Calculated properties

HSE predicts that Ta on Hf's site next to Zr on Hf's site in monoclinic HfO2 [P21/c] (charge 0, spin 1/2, about C1 symmetry, nucleus: Hf with 7 O at 2.04 to 2.25 Å, 3.42 Å from the atom with the most spin) (remark: hardly checked against measurements for such a metal; the isotropic part lacks core polarization) has an isotropic hyperfine coupling constant of ¹⁷⁷Hf of 23.8 MHz and a dipolar ¹⁷⁷Hf hyperfine coupling constant T (A∥ = a_iso + 2T) of -0.48 MHz.